Computed values

At the PBEsol level, Au2CuZn4 in R-3m (remark: without LO-TO splitting) shows an ω_max(Γ) of 187 1/cm.
At the PET-MAD-S 1.6 (machine-learned potential) level, Ti3MoPt in Cmcm (remark: without LO-TO splitting) shows an ω_max(Γ) of 300 1/cm.